First-principles data

Crystal & Symmetry & System & Theory & Remark & Result \\
\hline
MgIn2SnN4 & Pm & - & DFT-PBEsol & - & shear modulus (Hill average) 55.79 GPa; Young's modulus (Hill average) 146.4 GPa; highest zone-centre vibration of the computed cell 630.2 cm⁻¹ \\
ZnCd5S2Se4 & R3 & - & DFT-PBE & doubtful: it includes the strain energy of another functional's geometry & formation energy -0.63 eV/atom \\
NaAgAu2F8 & I422 & - & PET-MAD-S 1.6 (machine-learned potential) & - & transverse speed of sound in a polycrystal 1.595 km/s; elastic Debye temperature 219.4 K \\
epsilon-InSe & P-6m2 & sheet, 1 layer & PBE+D3(BJ) & - & ionization energy 6.01 eV \\
KF & Fm-3m & (001)-oriented surface, 16.3 Å thin film & PBE+D4 & - & surface energy 0.25 J/m2 \\
CdI2-type PtO2 & - & sheet, thickness 1 layer & LDA (VWN) & - & mean electron effective mass 1.32 m_e \\
Mg4SSeTe2 & Amm2 & Br substituting for S, 1 in 4 & DFT-PBE & - & calculated widest gap near the Fermi level 1.621 eV; calculated gap between filled and empty levels 0.000 eV \\
MgBe3O4 & P3m1 & (11-20)-oriented surface, 4.3 Å thin film & DFT-PBE & - & ionization energy 5.90 eV \\
PdIr & R-3m & (10-11)-oriented surface, 7.1 Å thin film & PET-MAD-S 1.6 (machine-learned potential) & - & surface energy 2.19 J/m2 \\
Ga4AsBi3 & Amm2 & - & DFT-PBE & - & density of states within about 0.4 eV of the Fermi level 0.158 states/eV per atom \\
ordered W0.6Mo0.4 & Fmmm & (010)-oriented surface, 8.9 Å thin film & DFT (r2SCAN) & doubtful & density of states within about 0.2 eV of the Fermi level 0.786 states/eV per atom \\
VMoN2 & P-3m1 & (10-10)-oriented surface, 4.8 Å thin film & DFT (r2SCAN) & - & work function 4.55 eV \\